crystal  method  remark  change in threshold voltage [V]  thickness increase [angstrom]  (E − E_crystalline oxide) per cation [eV]
a-SiO₂/largely crystalline HfO₂ with a mixed SnO_x–TeO_x layer (50% Sn, 50% Te)  r2SCAN meta-GGA  a learned potential made the glass  -0.390  3.210  0.227